KNO3 (space group R32) | HSE06@PBE | calculated E<sub>gap</sub> 5.20 eV